Computed values

Task: estimate the ωB97M-V/SMD//B3LYP-D4 result for intermediate IM2 in the Si-O bond-breaking reaction of HF$_2$⁻(aq) with the SiO$_2$ model cluster SiF$_3$-OSi(OH)F$_2$ (3 further explicit waters, etchant at 1 mol/L, associative path; at this point: adduct).
Answer: Si-O WBO (bond to leaving group) 0.52, IAO-derived charge of the silicon center 1.99 e and charge of the departing O atom in the intrinsic atomic orbital basis -1.04 e

Task: estimate the ωB97M-V/SMD//B3LYP-D4 result for the first transition state in the aqueous cleavage of the Si-O bond of Si(OH)3-OH by H2F3⁻ (3 further explicit waters, etchant at 1 mol/L, associative path; at this point: Si-F forms and H transfer).
Answer: Si-O WBO (bond to leaving group) 0.60, IAO-derived charge of the silicon center 1.91 e, charge of the departing O atom in the intrinsic atomic orbital basis -0.85 e and Wiberg bond order of the Si–F bond being formed 0.22

Q: What does ωB97M-V/SMD//B3LYP-D4 give for the second intermediate in the aqueous cleavage of the Si-O bond of SiF3-OSiH3 (a cluster model of SiO2) by F⁻ (3 further explicit waters, etchant at 1 mol/L, associative path; at this point: adduct)?
A: The Si-O WBO (bond to leaving group) is 0.55, the IAO-derived charge of the silicon center is 1.98 e and the charge of the departing O atom in the intrinsic atomic orbital basis is -1.02 e.

Task: estimate the ωB97M-V/SMD//B3LYP-D4 result for the third intermediate in the aqueous cleavage of the Si-O bond of Si(OH)F2-OSi(OH)3 (a cluster model of SiO2) by HF2⁻ (3 further explicit waters, etchant at 1 mol/L, associative path; at this point: adduct).
Answer: Si-O WBO (bond to leaving group) 0.31, IAO-derived charge of the silicon center 1.98 e and charge of the departing O atom in the intrinsic atomic orbital basis -0.86 e

Q: What does ωB97M-V/SMD//B3LYP-D4 give for the first intermediate in the aqueous cleavage of the Si-O bond of SiF3-OSi(OH)3 (a cluster model of SiO2) by water (helped by H3PO4) (3 further explicit waters, etchant at 1 mol/L, associative path; at this point: adduct)?
A: The Si-O WBO (bond to leaving group) is 0.71, the IAO-derived charge of the silicon center is 2.05 e and the charge of the departing O atom in the intrinsic atomic orbital basis is -1.02 e.

Task: estimate the ωB97M-V/SMD//B3LYP-D4 result for the second transition state in the aqueous cleavage of the Si-O bond of Si(OH)3-OH by HF2⁻ (1 further explicit water, etchant at 1 mol/L, associative path; at this point: Si-O breaks and H transfer).
Answer: Si-O WBO (bond to leaving group) 0.43, IAO-derived charge of the silicon center 1.92 e and charge of the departing O atom in the intrinsic atomic orbital basis -0.79 e

Q: What does ωB97M-V/SMD//B3LYP-D4 give for the third transition state in the aqueous cleavage of the Si-O bond of Si(OH)2-O in the ring Si(OH)2O(SiH2O)4 (a cluster model of SiO2) by HF2⁻ (3 further explicit waters, etchant at 1 mol/L, associative path; at this point: Si-O breaks)?
A: The Si-O WBO (bond to leaving group) is 0.21, the IAO-derived charge of the silicon center is 1.94 e and the charge of the departing O atom in the intrinsic atomic orbital basis is -0.88 e.

Task: estimate the ωB97M-V/SMD//B3LYP-D4 result for the third transition state in the aqueous cleavage of the Si-O bond of SiF3-OAs(OH)2 (a cluster model of arsenic-doped oxide) by acid hydrolysis with H3O⁺ (3 further explicit waters, etchant at 1 mol/L, associative path; at this point: H transfer).
Answer: Si-O WBO (bond to leaving group) 0.51, IAO-derived charge of the silicon center 2.02 e and charge of the departing O atom in the intrinsic atomic orbital basis -0.86 e